DFT results

clean Si(001)-(2×1) surface, ε_xx = ε_yy = +3.0%, reaction PH3(g) → PH2* + H* (dissociative adsorption) at the two atoms of one dimer (bare Si and bare Si), 2.51 nm² surface cell / rev-vdW-DF2//r2SCAN+rVV10 (remark: r2SCAN+rVV10 missed its lab check on barriers) / activation energy from the adsorbed state 0.63 eV / E_TS − E(separated reactants) -0.51 eV / reverse barrier height E_b,rev 1.70 eV
SiO2 (amorphous, Si-CH3 surface density 4.1/nm²), reaction RuO4 → RuO4* (with its Ru=O added across a bond of the surface's Si, which opens), 1.45 nm² supercell / rev-vdW-DF2//r2SCAN+rVV10 (remark: r2SCAN+rVV10 missed its lab check on barriers; a lower, reacted state exists; may include the release of crowding strain; one patch of a glass that a learned potential made; the slab may have a lower form) / activation barrier from the adsorbed state 1.80 eV